Calculated properties

DFT (PBEsol) run on AlGa7N8 (P3m1) finished: density = 5.787 g/cm³, mean distance to the nearest neighbour = 1.927 Å, lattice constant a = 6.344 Å, lattice constant c = 5.163 Å, mean distance from Ga to its 4 nearest neighbours = 1.946 Å, mean distance from Al to its 4 nearest neighbours = 1.899 Å
DFT (PBE) run on Bi3FeNi2S8 (R-3m) (remark: doubtful) finished: density = 5.788 g/cm³, mean distance to the nearest neighbour = 2.373 Å, lattice constant a = 7.433 Å, lattice constant c = 19.01 Å, mean distance from Fe to its 4 nearest neighbours = 2.496 Å, mean distance from Ni to its 4 nearest neighbours = 2.246 Å